Computed values

## CCHC(O)CHC* → CCHCO* + CHC* on Rh(211)
harmonic transition-state theory on optB88-vdW//rev-vdW-DF2 results
remark: the same calculation in rev-vdW-DF2 missed its lab check on barriers
log10(kf/s⁻¹) at 200 °C: 7.0
log10(kf/s⁻¹) at 300 °C: 8.1
log10(kf/s⁻¹) at 400 °C: 8.9
common logarithm of the rate constant of the back reaction in s⁻¹ per site, at 300 °C and unit coverages: 2.0

## the reaction Ru(Me-amd)2(CO)2* → Ru(Me-amd)2(CO)* + CO* on Ru(0001), Me-amd: N,N'-dimethylacetamidinate
harmonic transition-state theory on rev-vdW-DF2 results
remark: this method missed its lab check on barriers
log10(kf/s⁻¹) at 200 °C: 7.8
log10(kf/s⁻¹) at 300 °C: 8.6
log10(kf/s⁻¹) at 400 °C: 9.1
common logarithm of the rate constant of the back reaction in s⁻¹ per site, at 300 °C and unit coverages: -2.7
base-10 logarithm of the reactive sticking coefficient at 300 °C: 0.0

## dissociation of adsorbed SiH₄ into adsorbed SiH₃ and H on Cl-precovered Mo(110) (8.9 Cl atoms per nm²), surface cell area 1.12 nm²
harmonic transition-state theory on RPBE//rev-vdW-DF2 results
remark: an adsorbed state may be short-lived; it may split as it lands; the layer rearranges into a higher form than its reference, and a lower one may exist; the barrier may be far too high, as the top wasn't joined to the reactant; getting through the layer probably has a higher barrier; no saddle, as the path falls straight to the products; the reactant is unbound in this method, so this means little
log10(kf/s⁻¹) at 200 °C: -3.0
log10(kf/s⁻¹) at 300 °C: -0.8
log10(kf/s⁻¹) at 400 °C: 0.8

## the reaction H2* + F* → HF* + H* on Ir(111) precovered with 7.8 F per nm², 1.03 nm² cell
harmonic transition-state theory on r2SCAN+rVV10//rev-vdW-DF2 results
remark: the same calculation in rev-vdW-DF2 missed its lab check on clean surfaces' barriers; an adsorbed state may be short-lived; may be too fast, as any rise to the separated fragments isn't counted
log10 k_fwd (s⁻¹ per site, unit coverages) at 200 °C: 11.2
log10 k_fwd (s⁻¹ per site, unit coverages) at 300 °C: 11.4
log10 k_fwd (s⁻¹ per site, unit coverages) at 400 °C: 11.5

## decomposition of CH₃CH(CH)NCHCH* into CH₃C(CH)NCHCH* and H* over Ni/Si-terminated NiSi(010) (lattice constants ordered b < a < c)
harmonic transition-state theory on r2SCAN+rVV10//rev-vdW-DF2 results
remark: the same calculation in rev-vdW-DF2 missed its lab check on barriers
log10(kf/s⁻¹) at 200 °C: 4.5
log10(kf/s⁻¹) at 300 °C: 6.0
log10(kf/s⁻¹) at 400 °C: 7.0
common logarithm of the rate constant of the back reaction in s⁻¹ per site, at 300 °C and unit coverages: 2.0